DFT results

Formula  Case  Theory  Remark  Result
Si-terminated ZrSi₂(021) slab with Pt substituted at one Si site 5.6 Å below the surface  axes c < a < b  rev-vdW-DF2  -  height of Pt above the clean surface's top atoms -5.57 Å; displacement of Pt from the lattice site 0.06 Å; distance from Pt to the nearest Si 2.40 Å; distance from Pt to the nearest Zr 2.79 Å; Bader charge of Pt -1.66 e; largest displacement of a host atom 0.16 Å
Pt in place of one Si atom 1.4 Å below the Si-terminated MnP-type RhSi(011) surface  axes b < a < c, Pt relaxes off the site  rev-vdW-DF2  -  height of Pt above the clean surface's top atoms 0.60 Å; displacement of Pt from the lattice site 1.98 Å; distance from Pt to the nearest Si 2.27 Å; distance from Pt to the nearest Rh 2.59 Å; Bader charge of Pt -0.69 e; largest displacement of a host atom 0.20 Å
one Pt atom replacing one Si atom 3.1 Å under the Si-terminated (111) face of TiSi₂ in the C54 structure  axes a < b < c  rev-vdW-DF2  the clean surface is partly reconstructed  height of Pt above the clean surface's top atoms -3.06 Å; displacement of Pt from the lattice site 0.06 Å; distance from Pt to the nearest Si 2.51 Å; distance from Pt to the nearest Ti 2.68 Å; Bader charge of Pt -1.41 e; largest displacement of a host atom 0.18 Å
Pt in place of one Al atom 4.3 Å below the Al/Rh-terminated RhAl(110) surface  -  rev-vdW-DF2  -  height of Pt above the clean surface's top atoms -4.29 Å; displacement of Pt from the lattice site 0.02 Å; distance from Pt to the nearest Rh 2.64 Å; distance from Pt to the nearest Al 2.94 Å; Bader charge of Pt -0.65 e; largest displacement of a host atom 0.12 Å
one Pt solute atom at a substitutional site 1.9 Å under the FM Co(0001) surface  -  rev-vdW-DF2  -  height of Pt above the clean surface's top atoms -1.93 Å; displacement of Pt from the lattice site 0.02 Å; distance from Pt to the nearest Co 2.50 Å; Bader charge of Pt -0.67 e; change in the slab's magnetic moment -0.9 μB; largest displacement of a host atom 0.11 Å
Pt in place of one Ru atom 2.1 Å below the Ru(0001) surface  -  rev-vdW-DF2  -  height of Pt above the clean surface's top atoms -2.07 Å; displacement of Pt from the lattice site 0.01 Å; distance from Pt to the nearest Ru 2.64 Å; Bader charge of Pt -0.44 e; largest displacement of a host atom 0.05 Å